Calculated properties

scandium trialuminide (Pm3̄m, cubic) (L1_2, 4 GPa constant pressure, tensile load along [100], other stress components relaxed, stress and strain referenced to the state under pressure) was studied in r2SCAN meta-GGA (remark: past the first instability in r2SCAN), where its shortest Al–Al bond length at peak stress among bonds present in the unstrained crystal equals 2.74 Å, its max. Al-Al interatomic distance at max. stress (zero-strain neighbor list) equals 3.26 Å, its d_min(Al–Sc) at peak stress (neighbor pairs of the unstrained lattice) equals 2.74 Å and its max. Al-Sc interatomic distance at max. stress (zero-strain neighbor list) equals 3.26 Å.